DFT results

* BaI2 (P-62m): PBE+D3(BJ) softest optical mode frequency at q = 0 (negative if unstable) 34.09 cm⁻¹, mean high-frequency relative permittivity 4.538, long-wavelength index of refraction (isotropic average) 2.130
* CdHgTe2 (No. 26), +3.6% uniaxial strain along [100], other dimensions held: Stillinger-Weber (force field) strain energy per atom 8.728 meV per atom, uniaxial stress (tension positive) 2.255 GPa
* InSbSeTe2, nanosheet, on the lattice of BiSbSeTe2: HSE03 (remark: doubtful) electron affinity (EA) 4.4 eV
* AgCu2Ni (No. 11): EAM (force field) V/N 13 Å³ per atom